DFT results

Q: What does r2SCAN with HSE06 band edges give for H vacancy in K2MgH4 (space group I4/mmm) (site 4e at 0 0 0.15)?
A: The number of unpaired spins in charge state +1 is 0.00, the number of unpaired spins in charge state 0 is 1 and the number of unpaired spins in charge state -1 is 0.00.

Q: What does r2SCAN meta-GGA give for the K$_3$NdV$_2$O$_8$(100) surface (space group P2$_1$/m, No. 11) (outermost layer half a layer of K, subsurface O) (remark: 4f levels left out)?
A: The isotropic surface stress f (tensile positive) is 0.2 N/m.

Task: estimate the r2SCAN meta-GGA result for hydrogen in an interstitial position complexed with aluminum replacing gallium in InGaZnO$_4$ (space group P2/m, No. 10) (ordered alloy).
Answer: E$_b$ for (Al$_{\mathrm{Ga}}$-H$_{\mathrm{i}}$)$^{+}$ from Al$_{\mathrm{Ga}}^{0}$ + H$_{\mathrm{i}}^{+}$ (positive means attraction) 0.02 eV

Task: estimate the r2SCAN meta-GGA result for the Li$_5$La$_5$Si$_4$N$_{12}$(100) surface (space group P-4b2, No. 117) (outermost layer Si, subsurface LiN).
Answer: occupied surface-state energy relative to the VBM 0.27 eV, empty surface state depth below E$_C$ 0.13 eV and isotropic surface stress f (tensile positive) 0.7 N/m